Within scalar-relativistic ωB97M-V, a pair of neutral V and Os atoms in vacuum (lowest electronic state found, relative to the separated-atom limit) (remark: not checked against measurements; lacks spin-orbit coupling, which matters here) is found to have a V(r = 1.6 Å) of 0.572 eV and a V(r = 1.8 Å) of -1.929 eV.